Computed values

formula	space group	case	functional	calculated band gap [eV]	expt.
chromium(III) oxide chloride (CrOCl)	-	sheet	DFT-PBE	0.85	-
rock-salt AgCl	Fm-3m	-	PBE0@PBE	3.12	band gap = 3.25 eV (indirect)
LaY	R3m	-0.5% biaxial strain in the (0001) plane	DFT-PBEsol	0.00	unstrained LaY (phase not stated): band gap = 0 eV (a metal, no gap)
Au$_3$Be$_3$HgMn	R3	(0001) in-plane biaxial strain of -1.5%	DFT-PBEsol	0.00	-
HgK$_2$Te$_4$Ti	I$\bar{4}$2m	(001) in-plane biaxial strain of -1.5%	hybrid DFT (HSE06)	1.96	-
HfO$_8$TiZr$_2$	Cmm2	(001) plane strained biaxially by -4.5%, remaining dimensions unchanged	hybrid DFT (HSE06)	4.64	-
HfSSe	P3m1	under uniaxial strain of +1.5% in the [1$\bar{1}$00] direction, other dimensions fixed	HSE06@PBE	1.38	-
MoNbS$_6$W	Cm	(100) in-plane biaxial strain of +2%	optB86b-vdW	0.00	-